DFT results

We ran TASK on substitutional aluminum (Al_In) with additional fluorine near the a-HfO2/a-In2O3 heterointerface (6.7 Å into the amorphous In2O3 from interface 1) (remark: one site in one model; shallow levels aren't counted; includes a wider rearrangement of the stack; a charge that is stable in HSE06 wasn't tried in r2SCAN) and found that its thermodynamically stable charge state with E_F at the valence band maximum of amorphous In2O3 is 2 e and its stable charge q with the Fermi energy at the amorphous In2O3 conduction-band edge is -1 e.